{"formula": "CsPbF5", "sg": "Imma", "xc": "r2SCAN shifted to the HSE06 gap", "refractive index at 589 nm (along a)": 1.48, "refractive index at 589 nm (along b)": 1.52, "refractive index at 589 nm (along c)": 1.53}
{"formula": "SrNi2V2O8", "sg": "I41cd", "xc": "r2SCAN+U shifted to the HSE06 gap", "refractive index at 589 nm (across c)": 2.20, "refractive index at 589 nm (along c)": 2.16}
{"formula": "La6CoIrIn2", "sg": "I4/mmm", "xc": "r2SCAN", "interband ε2 (0.5 eV)": 71, "interband ε2 (0.75 eV)": 46, "interband ε2 (1 eV)": 32, "interband ε2 (1.25 eV)": 24, "interband ε2 (1.5 eV)": 22, "interband ε2 (2 eV)": 18}
{"formula": "SrLa6Te8", "sg": "Fm-3m", "xc": "r2SCAN+rVV10", "reflectance (450 nm) [%]": 27, "reflectance (550 nm) [%]": 16, "reflectance (633 nm) [%]": 15, "reflectance (650 nm) [%]": 16}